{"formula": "EuSeO3", "sg": "Pnma, orthorhombic", "xc": "HSE06 hybrid DFT", "calculated direct band gap [eV]": 1.79}